First-principles data

AlRu3Mo4 [No. 123] by DFT (PBEsol) -> theoretical bandgap 0.00 eV
NbWSi [Pnma], on the lattice of HfWSi by HISS -> theoretical bandgap 0.00 eV